DFT results

Within rev-vdW-DF2, HCO adsorbed on Rh(111) already carrying 9.9 F adatoms per square nanometre (simulation cell of 1.01 nm² in the surface plane) (remark: this method missed its lab check on clean surfaces; an adsorbed state may be short-lived) is found to have a change in adsorption energy from the clean surface (positive if weaker) of 0.26 eV.